A sheet of cupric sulfate (P2_1/m, monoclinic) (1 layer) was studied in rVV10 (remark: not the ground state), where its cleavage energy Ecl equals 0.29 J/m^2.
BBe2H3O5 (P1, triclinic) was studied in GW (G₀W₀@r2SCAN), where its calculated minimum direct band gap equals 8.843 eV.
Al substituting for In in Nb2InC MAX phase (P63/mmc) (1 in 8) was studied in DFT-PBEsol, where its electronic DOS in a window of about ±0.4 eV centered on the Fermi energy equals 0.428 states/eV per atom.
Mo substituting for vanadium in CsVCl6 (cesium vanadium chloride) (F-43m, cubic) (1 in 4) was studied in DD-PBE0 (remark: doubtful), where its calculated largest spacing between adjacent energy levels near the Fermi level equals 2.531 eV and its calculated HOMO-LUMO gap equals 2.531 eV.
Within DFT-HSE06, a neutral Zr-on-Rh antisite in Mg-Zr-Ru-Rh compound MgZrRuRh (P4mm, tetragonal) (32-atom cell, from the pure elements) (remark: doubtful: it includes the strain energy of another functional's geometry) is found to have a formation enthalpy of 2.32 eV.
Within PET-OMat-S+D3(BJ) (machine-learned potential), a neutral S vacancy (site 1 of 4) in Cd8S4SeTe3 (P1, triclinic) (32-atom cell, from the pure elements) is found to have a formation enthalpy of 2.74 eV.
The (100) surface of NbCoGe (niobium cobalt germanide) (Pnma, orthorhombic) (9.4 Å film) was studied in DFT-PBEsol, where its surface energy σ equals 2.88 J/m^2.
The (001) surface of Ca3InN3 (calcium indium nitride) (Cmcm, orthorhombic) (10.0 Å film) was studied in DFT-PBEsol, where its ionisation energy equals 3.57 eV.
The (100) surface of KAgF5 (potassium silver fluoride) (C2/m, monoclinic) (8.5 Å film) was studied in DFT-PBEsol, where its work function Φ equals 8.64 eV.
Within DFT-HSE06, the (001) surface of SrYAgSe3 (P21/m) (8.9 Å film) is found to have a calculated minimum direct band gap of 2.357 eV.
the Sc-Hf-Ga compound Sc2HfGa (P4/mmm, tetragonal) was studied in r2SCAN+SOC, where its V/N equals 20.9 Å³/atom.
Within DFT-PBEsol, Rb2NaLaF6 (I4/m) (remark: without LO-TO splitting) is found to have an ω_max(Γ) of 450 cm^-1.
YSc4N5 (yttrium scandium nitride) (C2/m, monoclinic) was studied in DFT-r2SCAN, where its lattice constant a equals 10.77 Å, its unit-cell edge length b equals 3.246 Å, its c-axis lattice parameter equals 7.967 Å, its calculated density equals 4.639 g/cc, its average nearest-neighbor distance equals 2.236 Å and its β (conventional cell) equals 119.5 deg.
A neutral Zn-on-Si antisite (5-fold site) in CaZn4Si3 (P4/mmm) (32-atom cell, from the pure elements) was studied in DFT (LDA) (remark: doubtful: it includes the strain energy of another functional's geometry), where its formation enthalpy equals 0.19 eV.
A neutral Ge vacancy (next to 2 Ge and 2 Si) in Ge2Si3 (I-4m2) (50-atom cell, Si-rich) was studied in DFT-r2SCAN, where its formation enthalpy equals 3.44 eV.
Within DFT-HSE06, the Hf-Pd-Cu compound HfPd5Cu2 (C2/m, monoclinic) is found to have an electronic DOS in a window of about ±0.4 eV centered on the Fermi energy of 0.205 states/eV per atom.